Crystal & Case & Method & Remark & Molecular adsorption energy (negative if bound) [eV] \\
\hline
amorphous Al2O3 with 7.2 OH per nm² & bis(ethylcyclopentadienyl)ruthenium adsorbed on a full inhibitor layer of aniline (bound by aniline + OH* → C6H6N* + H2O; 4.5 per nm²), less one molecule per cell,, 1.11 nm² cell & r2SCAN+rVV10 & not checked against measurements; crowded by its periodic images; one patch of a glass that a learned potential made; the slab has a lower form & -0.73 \\
a-SiO₂ (4.1 OH/nm²) & tricarbonyl(trimethylenemethane)ruthenium adsorbed on a full inhibitor layer of butanoic acid (bound by nPrCOOH + OH* → C4H7O2* + H2O; 3.4 per nm²), less one molecule per cell,, simulation cell cross-section 1.45 nm² & rev-vdW-DF2//r2SCAN+rVV10 & not checked against measurements; one patch of a glass that a learned potential made; the slab has a lower form & -0.54 \\
β-Si3N4(0001) with 6.0 OH and 6.0 NH per nm² & tricarbonyl(trimethylenemethane)ruthenium adsorbed, 1.50 nm² cell & rev-vdW-DF2//r2SCAN+rVV10 & not checked against measurements; the slab has a lower form & -0.50 \\
bare Mo(110) & HfCl4 adsorbed, 1.12 nm² cell & r2SCAN+rVV10 & - & -3.23 \\